Simulation summary

TbHg (space group Pm-3m)
functional: DFT (r2SCAN)
terbium 5d density of states at the Fermi energy per eV per terbium atom: 1.24
mercury 5d density of states at the Fermi energy per eV per mercury atom: 0.039

YPd$_{2}$Si$_{2}$ (space group I4/mmm, tetragonal)
functional: DFT (r2SCAN)
yttrium 4d density of states at the Fermi energy per eV per yttrium atom: 0.59
palladium 4d density of states at the Fermi energy per eV per palladium atom: 0.31
silicon 3p density of states at the Fermi energy per eV per silicon atom: 0.32